Simulation summary

| crystal | symmetry | case | method | remark | result |
|---|---|---|---|---|---|
| alpha-AlF3 | R-3c | aluminum-site boron | DD-RSH-CAM | the host's gap may be too wide | transition level above valence band (+2/+1) 4.46 eV; transition level below conduction band (+2/+1) 11.06 eV; transition level above valence band (+1/0) 5.19 eV; transition level below conduction band (+1/0) 10.33 eV; transition level above valence band (0/-1) 13.30 eV; transition level below conduction band (0/-1) 2.21 eV |
| 2H-MoSe2 | P63/mmc | C on Se's site | r²SCAN+rVV10 with HSE06 band edges | - | transition level above valence band (0/-1) 0.82 eV; transition level below conduction band (0/-1) 0.57 eV |
| tantalum nitride Ta3N5 | Cmcm | interstitial ruthenium atom | G0W0 from r²SCAN + r²SCAN relaxation energies | a lower state may be missing; less sure for a partly filled d or f shell; not converged with the cell's size; not checked against measurements | transition level above valence band (+4/+2) 0.49 eV; transition level above valence band (+2/+1) 1.17 eV; transition level above valence band (+1/0) 1.70 eV |
| ferroelectric orthorhombic HfO2 | - | oxygen-site hydrogen, on the 4a site with 4 Hf + 3 O neighbours at a mean 2.33 Å | r²SCAN with HSE06 band edges | the carriers may be the host's own; the host's gap may be too narrow; the carriers probably lie mostly on the host's atoms; this method missed its lab check | transition level above valence band (+1/-1) 4.90 eV; transition level below conduction band (+1/-1) 1.19 eV |
| WO3 | P21/c | Mo on W's site | DD-RSH-CAM | not converged with the cell's size; less sure for a partly filled d or f shell; a charge may not be stable; a less sure level | transition level above valence band (-1/-2) 3.11 eV; transition level below conduction band (-1/-2) 0.78 eV |
| α-TeO2 | P41212 | Na on Te's site | DD-RSH-CAM | the host's gap may be too wide | transition level above valence band (+1/-1) 1.55 eV; transition level below conduction band (+1/-1) 3.38 eV; transition level above valence band (-1/-3) 1.86 eV; transition level below conduction band (-1/-3) 3.07 eV |
| Si | - | complex formed by an interstitial fluorine atom and a lattice vacancy, in its lowest form at each charge | DD-r²SCAN | the spin is unsure | transition level above valence band (0/-1) 0.88 eV; pressure coefficient of the transition level's height above the valence band (0/-1) 21 meV/GPa; pressure coefficient of the transition level's depth below the conduction band (0/-1) -38 meV/GPa |
| 2H-MoS2 | - | molybdenum-site magnesium | DD-RSH-CAM | - | transition level above valence band (0/-1) 0.23 eV; transition level below conduction band (0/-1) 1.24 eV |
| one Sn adatom on unsupported puckered single-layer SnS | - | - | dielectric-dependent range-separated hybrid r²SCAN | such values missed their lab check | transition level above valence band (+2/+1) 1.20 eV; transition level below conduction band (+2/+1) 1.88 eV; transition level relative to the vacuum level (+2/+1) -4.47 eV; transition level above valence band (+1/0) 1.51 eV; transition level below conduction band (+1/0) 1.57 eV; transition level relative to the vacuum level (+1/0) -4.16 eV |
| ordered Hf0.5Zr0.5O2 | P21 | interstitial silicon atom, an ordered alloy | r²SCAN with HSE06 band edges | a lower state may be missing; the host's gap may be too narrow | transition level above valence band (+2/0) 4.21 eV; transition level below conduction band (+2/0) 1.50 eV; transition level above valence band (0/-2) 4.80 eV; transition level below conduction band (0/-2) 0.91 eV |
| ordered Ga0.125Al0.875N | Cm | interstitial iron atom, an ordered alloy | DD-RSH-CAM | a lower state may be missing; less sure for a partly filled d or f shell; this method missed its lab check | transition level above valence band (+3/+2) 0.99 eV; transition level below conduction band (+3/+2) 5.00 eV; transition level above valence band (+2/+1) 3.02 eV; transition level below conduction band (+2/+1) 2.96 eV; transition level above valence band (+1/0) 5.32 eV; transition level below conduction band (+1/0) 0.67 eV |
| hexagonal BN | - | interstitial chromium atom | DD-RSH-CAM | a lower state may be missing; less sure for a partly filled d or f shell; this method missed its lab check | transition level above valence band (+2/+1) 2.36 eV; transition level below conduction band (+2/+1) 4.37 eV; transition level above valence band (+1/0) 5.38 eV; transition level below conduction band (+1/0) 1.35 eV; transition level above valence band (0/-1) 6.20 eV; transition level below conduction band (0/-1) 0.53 eV |